Q: What does r2SCAN+rVV10 give for P42/nmc-phase ZrO$_{2}$ whose cation sites are 18.8% Sc and whose O sites are 4.69% vacant, the vacancies compensating the dopant (fully relaxed Zr$_{26}$Sc$_{6}$O$_{61}$ supercell, one special quasi-random structure)?
A: The mean net Bader charge of Sc is 2.13 e, the mean net Bader charge of Zr is 2.69 e and the mean net Bader charge of O is -1.36 e.

Q: What does ωB97M-V/SMD//B3LYP-D4 with no outer waters give for [SiO(C$_{2}$H$_{3}$NO$_{2}$)(OH)$_{2}$]²⁻(aq) (tetrahedral, singlet, ligand bound by 1 O on N; ligand, in any protonation state: acetohydroxamate)?
A: The Wiberg bond order from Si to the ligand's O on N is 0.63, the Si–O(oxo) Wiberg bond order is 1.10, the lowest Si–OH WBI is 0.66 and the largest Si–O(hydroxo) Wiberg bond index is 0.69.

Task: estimate the CCSD(T)//ωB97X-D3(BJ) result for gaseous InMe(NCO) (name: (isocyanato)(methyl)indium) (remark: not checked against measurements).
Answer: vertical ionization energy 7.95 eV, adiabatic ionization energy (AIE) 6.99 eV, E(neutral) − E(anion) with both at the neutral equilibrium geometry 1.87 eV, electron affinity (adiabatic) 2.32 eV and anion vertical detachment energy 2.60 eV

Q: What does r²SCAN give for polar orthorhombic (Pca21) ZrO$_{2}$ with Ba on 3.12% of the cation sites and compensating vacancies on 1.56% of the O sites ((001)-oriented film at -2% biaxial strain, single Zr$_{31}$BaO$_{63}$ special quasirandom structure, lowest unconstrained polarization-switching path found for 32 formula units) (remark: not checked against measurements; the path passes a structure below both polar states)?
A: The ferroelectric switching barrier is 26.2 meV per formula unit.

Task: estimate the HSE result for a native O interstitial in low quartz (SiO$_{2}$) (overall spin moment 1 μB when the defect charge is -1, 0 μB when it is -2, metastable arrangement when it is -2) (remark: such values missed their lab check).
Answer: emission FWHM at 0 K for hole capture in charge state -2 0.62 eV

Task: estimate the RPBE//rev-vdW-DF2 result for AlH(CH3)2Cl adsorbed on Al/Rh-terminated RhAl(110) (remark: the same calculation in rev-vdW-DF2 missed its lab check; a bond is so stretched that an adsorbate may be little more than its pieces; some starts fell apart, so it may be short-lived).
Answer: formation energy relative to Al(s), CH$_{4}$(g), HCl(g) and H$_{2}$(g) -0.66 eV

Task: estimate the harmonic transition-state theory on r2SCAN+rVV10//rev-vdW-DF2 result for the reaction Cu(iPr-amd)* → Cu* + iPr-amd* on Al-terminated θ-CuAl2(001) (iPr-amd: N,N'-diisopropylacetamidinate) (remark: the same calculation in rev-vdW-DF2 missed its lab check on barriers; the surface itself rearranges; the saddle has no imaginary mode on a rigid slab).
Answer: 300 °C reverse rate constant per site at unit coverages, log10(k/s⁻¹) 4.9

Q: What does r2SCAN on r2SCAN+rVV10 geometries give for a Cl atom (bonded to Al) of gaseous chlorodiethylaluminium (AlEt2Cl) (molecule in isolation)?
A: The ground-state partial charge on Cl from Bader analysis is -0.82 e and the atoms-in-molecules (AIM) charge on Cl with the core vacancy present and its charge counted is 0.02 e.

Task: estimate the r²SCAN result for H trapped at a vacancy in Pd [Fm-3m] (H next to 3 Pd, including the vacancy's formation, H taken from H2 gas) (remark: not checked against measurements; run without spin, though r2SCAN would give the crystal moments).
Answer: solution energy E$_{sol}$ excluding zero-point energy 0.86 eV and E$_{sol}$ (with ZPE) 0.89 eV

Task: estimate the HSE06 on r2SCAN geometries result for an O atom (bonded to 2 Ga and 2 Zn at 1.85 to 2.13 Å) in amorphous indium gallium zinc oxide with an atomic ratio of In:Ga:Zn = 1:3:6 (pristine structure from quench run 1) (remark: such values missed their lab check; a learned potential made the glass).
Answer: ¹⁷O QCC (C_Q) -3.79 MHz

Task: estimate the HSE result for interstitial H next to interstitial H in α-Al2O3 [R-3c] (charge +1, spin 1/2, about C1 symmetry, nucleus: H with 1 H at 1.14 Å, part of the defect and with the most spin) (remark: this charge is never the stable one).
Answer: ¹H A-tensor principal component of least magnitude 1170 MHz, intermediate-magnitude principal value of the ¹H hyperfine tensor 1181 MHz and strongest principal component of the ¹H hyperfine interaction 1205 MHz

Task: estimate the HSE result for a defect pair of a P vacancy and an In vacancy in InP (charge -1, spin 1/2, about C3v symmetry, nucleus: P with 4 In at 2.56 Å, 6.32 Å from the atom with the most spin, mean of 6 alike) (remark: this charge is never the stable one; the isotropic part lacks core polarization).
Answer: ³¹P A-tensor principal component of least magnitude 9.36 MHz, median-magnitude eigenvalue of A(³¹P) 9.43 MHz and ³¹P principal hyperfine coupling constant (largest in magnitude) 15.2 MHz

Task: estimate the r2SCAN on r2SCAN+rVV10 geometries result for a C atom (bonded to H, 2 C and Y; C-C 1.41 to 1.42 Å, C-Y 2.65 Å; one of 6 alike) of gaseous tris(methylcyclopentadienyl)yttrium (Y(MeCp)3) (isolated molecule).
Answer: ground-state partial charge on C from Bader analysis -0.25 e, atoms-in-molecules (AIM) charge on C with the core vacancy present and its charge counted -1.28 e and initial-state C 1s CLS range over like atoms (max − min) 0.06 eV

Q: What does r²SCAN give for nickel at the (11$\bar{2}$2)[1$\bar{1}$00] symmetric tilt grain boundary in hcp ruthenium (area per solute atom of 0.95 nm²) (remark: not checked against measurements; the host has moments that may be an artifact)?
A: The free-surface segregation energy, ΔE$_{seg}$^FS, relative to substitutional solute in bulk Ru, for the lowest-energy site on either fracture surface (negative = segregation favored) is -0.73 eV.

Q: What does harmonic transition-state theory on RPBE//rev-vdW-DF2 give for the reaction Hdmap* → dmap* + H* on Ni/Si-terminated NiSi(010) (axes b < a < c) (Hdmap: 1-dimethylamino-2-propanol, dmap: 1-dimethylamino-2-propoxide)?
A: The decadic logarithm of the forward rate coefficient in s⁻¹ at 200 °C is 11.2, the decadic logarithm of the forward rate coefficient in s⁻¹ at 300 °C is 11.5, the decadic logarithm of the forward rate coefficient in s⁻¹ at 400 °C is 11.7, the 300 °C reverse rate constant per site at unit coverages, log10(k/s⁻¹) is 2.1 and the log10 of the reactive sticking probability at 300 °C is -8.5.

Q: What does r2SCAN+rVV10 give for a free-standing ($\bar{1}$11) slab of monoclinic (P21/c) ZrO$_{2}$ with 2 cation layers (before adsorption) (remark: not checked against measurements)?
A: The mean bond length in cation plane 1 from each surface, averaged over both sides is 2.123 angstrom.

Q: What does DD-PBE0 give for self-trapped holes (peroxide, charge state +2) in amorphous In-Zn-O (In:Zn = 1:1) (localized within a few Å of an O site at the valence band maximum, originally coordinated by two Zn (1.90, 1.92 Å) and one In (2.13 Å)) (remark: a learned potential made the glass; not checked against measurements, and a related check on crystals missed; a single hole may be bound too weakly; one site in one model; includes a lasting rearrangement of the glass)?
A: The correlation energy U including structural relaxation is -0.88 eV.

Q: What does r²SCAN give for an In atom (bonded to 6 O; 3.06 Å from the defect) at interstitial H (charge -1; as H on metal; nearest metals In at 1.9 Å, Ga at 2.4 Å, In at 2.6 Å, Ga at 2.9 Å and In at 3.0 Å) in a-InGaO (In:Ga = 2:1) (remark: not checked against measurements; a learned potential made the glass; usually not the lowest form at this charge; without the cell's charged background, about 0.2 eV higher per unit of positive charge; with the core hole its sign may differ)?
A: The In 1s binding energy shift in the initial-state approximation, relative to the In mean in the pristine film is 0.55 eV and the ΔE$_{B}$(In 1s, initial state) with respect to the same site in the defect-free cell is 0.17 eV.

Task: estimate the r2SCAN+rVV10 result for an S atom (bonded to H and C, and to Hf of the surface) of intact adsorbed EtSH on amorphous HfO$_{2}$ surface with OH at an areal density of 6.7 nm⁻² (adsorbate coverage of 0.84 per nm²) (remark: one small patch, and a learned potential made the glass).
Answer: length of the S–H bond 1.35 angstrom, length of the S–C bond 1.83 angstrom, sulfur–hafnium bond distance to the surface 2.97 angstrom and height h above the top non-H atom of the adsorbate-free slab -0.9 angstrom

Task: estimate the LAK + defect scattering theory result for a Ti vacancy in orthorhombic TiAl$_{2}$ [Cmmm] (with b the longer of the a and b axes) (remark: not checked against measurements).
Answer: direction-averaged residual resistivity per atomic percent in the dilute limit 49.1 μΩ cm per at.%

Q: What does r2SCAN+rVV10 give for one N2 molecule in methylated silica glass (SiCOH) with equal numbers of methyl groups and Si atoms (simulation cell Si$_{22}$C$_{22}$O$_{33}$H$_{66}$) (at rest in the lowest-energy site of one cell, centered 1.13 Å from the nearest atom of the pristine glass, shortest contact N–H 2.70 Å) (remark: the glass is a bond-switching model)?
A: The total Bader charge of the molecule is -0.01 e, the molecular bond length d is 1.112 angstrom, the max. glass-atom displacement is 3.31 angstrom and the glass-network distortion energy ΔE$_{dist}$ is 0.05 eV.

Task: estimate the PBEsol on rescaled r2SCAN geometries (VASP) result for Al on Si's site at the coherent twin boundary on (111) in Si [Fd-3m] (charge 0, with its carrier, as in a heavily doped crystal) (remark: not checked against measurements).
Answer: E$_{seg}$ at the site nearest the fault plane, negative for binding -0.058 eV

Task: estimate the binary-encounter-Bethe (BEB) theory on Hartree-Fock orbitals with an ωB97M-V threshold result for gaseous Nb(NtBu) (name: (tert-butylimido)niobium) (remark: not checked against measurements; Hartree-Fock's electronic state may differ from DFT's).
Answer: total electron-impact ionization cross section at 8 eV 0.605 Å², total electron-impact ionization cross section at 10 eV 1.68 Å², total electron-impact ionization cross section at 12 eV 2.92 Å², total electron-impact ionization cross section at 15 eV 5.07 Å², total electron-impact ionization cross section at 20 eV 9.15 Å² and total electron-impact ionization cross section at 30 eV 14.5 Å²

Q: What does PBE0-D3(BJ)//ωB97X-D3(BJ) give for the gas-phase ion-pair formation e⁻ + Hmmp → mmp⁺ (rearranged) + H⁻ + e⁻ (parent molecule: 1-methoxy-2-methyl-2-propanol, mmp: 1-methoxy-2-methyl-2-propoxyl radical) (remark: not checked against measurements)?
A: The thermodynamic threshold (T = 0 K) is 9.29 eV.